Simulation summary

isolated Rh adatom on W(110) with a 0.5 ML (2×1) overlayer of O occupying threefold hollow sites by rev-vdW-DF2 (remark: the same calculation in r2SCAN+rVV10 missed its lab check on metal adatoms; the adatom is metastable, as it's lower once it enters or rearranges the surface) → adsorption energy from the free atom (negative if bound) -5.441 eV
isolated Cu adatom on a pseudomorphic Au monolayer on Ru(0001) by r2SCAN+rVV10 (remark: this method missed its lab check on metal adatoms; the added element's arrangement is assumed) → adsorption energy from the free atom (negative if bound) -2.843 eV
a single Ru adatom on Cu(111) with Pd in a quarter of its top layer by r2SCAN+rVV10 (remark: this method missed its lab check on metal adatoms; the added element's arrangement is assumed) → adsorption energy from the free atom (negative if bound) -3.427 eV
single Sn atom adsorbed on Mo(110) by r2SCAN+rVV10 (remark: this method missed its lab check on metal adatoms) → adsorption energy from the free atom (negative if bound) -4.646 eV
isolated Cu adatom on Ta(110) whose top layer contains Sn at a fraction of 1/4 by PBEsol (remark: the same calculation in r2SCAN+rVV10 missed its lab check on metal adatoms; the added element's arrangement is assumed) → adsorption energy from the free atom (negative if bound) -3.698 eV
single Pt atom adsorbed on Ir(111) by PBEsol (remark: the same calculation in r2SCAN+rVV10 missed its lab check on metal adatoms) → adsorption energy from the free atom (negative if bound) -5.398 eV